Within rev-vdW-DF2//r²SCAN+rVV10, the reaction Al(CH3)3(g) → Al(CH3)2* + CH3* (dissociative adsorption; Al(CH3)2 goes to the N atom and CH3 to the Al atom) at two top atoms that face each other across a trough (bare Al and bare N) on clean AlN(10-10) (1.23 nm² cell) (remark: r2SCAN+rVV10 missed its lab check on barriers; the saddle may be that of another motion) is found to have an activation barrier from the adsorbed state of 0.40 eV, an ETS relative to separated reactants of -2.31 eV and an Ea,rev of 0.72 eV.

Within RPBE//r²SCAN+rVV10, the reaction W(CO)6 → W(CO)5* + CO* (dissociative adsorption) on pristine Au(111) surface (cell cross-section 1.16 nm² parallel to the surface) (remark: r2SCAN+rVV10 missed its lab check on barriers; a barrierless path may exist) is found to have an activation barrier from the adsorbed state of 1.88 eV, an ETS relative to separated reactants of 2.27 eV, an Ea,rev of 0.64 eV and an Ea,overall (largest energy increase from any state to a later one) of 2.27 eV.

Within HSE06-D3(BJ)//r²SCAN+rVV10, the etch step (*N)3SiF + Cl(g) → (*N)2SiClF + *N• (Cl• breaking the Si-N back bond, from the Si side) on a-Si3N4 (4.3 F nm⁻², 4.3 NH nm⁻²) (Si site with starting neighbours F 1.58 Å, N 1.73 Å, N 1.77 Å, N 1.80 Å, the 1.80 Å bond being cleaved, cell area 1.16 nm²) (remark: this method missed its lab check on barriers; a barrierless path may exist; a lower path may exist; for an etchant aimed at that atom, though a free one may go elsewhere; its edge-sharing tetrahedra may be unusually reactive; one patch of a glass that a learned potential made; one site of one small amorphous model; semilocal DFT tends to lower or remove radicals' barriers; the surface is metastable, as it has a lower form) is found to have an energy barrier from the adsorbed reactants to the transition state of 0.64 eV and an Ea,rev of 1.45 eV.

Within r²SCAN+rVV10, the reaction Ti(NMe2)4 → Ti(NMe2)3* + NMe2* (dissociative adsorption) on bare InP(110) (1.47 nm² cell) (remark: this method missed its lab check on barriers; a higher saddle may lie on the way; the saddle covers only a later part of the step; the saddle may be that of another motion) is found to have an activation barrier from the adsorbed state of 0.60 eV, an ETS relative to separated reactants of -1.04 eV and an Ea,overall (largest energy increase from any state to a later one) of 0.60 eV.

Within RPBE//r²SCAN+rVV10, the reaction C2H5* + H* → C2H6(g) (recombinative desorption) at two top atoms that face each other across a trough (Ga-C2H5 and Sb-H) on otherwise adsorbate-free GaSb(110) surface (cell cross-section 1.58 nm² parallel to the surface) (remark: r2SCAN+rVV10 missed its lab check on barriers) is found to have an activation energy barrier (Ea) of 1.04 eV and a reverse barrier height with respect to the products in their adsorbed state of 2.14 eV.

Within r²SCAN on r²SCAN+rVV10 geometries, the reaction Sn-O + H2 → Sn-H + H-O of one molecule with one Sn-O bond in a-ZnSnO3 (one site picked for a low TS, d(Sn–O) = 1.96 Å, CN(attacked Sn) = 5 O, CN(leaving O) = 2 Zn + 1 Sn, angles to the bond at O = 104°, 124°) (remark: barely checked against measurements; a learned potential made the glass; probably about 0.2 eV too low, to judge by coupled cluster on molecules; the search is unsure in glasses with a metal; reducing the cations instead may be far more favourable; the attacked bond doesn't fully break; a higher saddle may lie on the way) is found to have a transition-state energy above the molecule's lowest state beside the bond of 0.46 eV.

The reaction NH2* + HCOOH → O2CH* + NH3 (surface group's replacement) on NH2/H-terminated GaN(10-10) (one NH2 per surface Ga, one H per surface N) (calculated in a cell of 0.99 square nanometers) was studied in rev-vdW-DF2//r²SCAN+rVV10 (remark: not checked against measurements; a barrierless path may exist; a higher saddle may lie on the way; the saddle covers only a later part of the step), where its energy barrier from the path's initial state equals 0.91 eV and its TS energy relative to isolated reactants equals -0.32 eV.

The reaction Se-Se + H2 → Se-H + H-Se of one molecule with one Se-Se bond in amorphous GeSe2 (at the bond with the lowest transition state found) was studied in r²SCAN on r²SCAN+rVV10 geometries (remark: barely checked against measurements; a learned potential made the glass; probably about 0.2 eV too low, to judge by coupled cluster on molecules; a higher saddle may lie on the way), where its transition-state energy above the molecule's lowest state beside the bond equals 0.99 eV.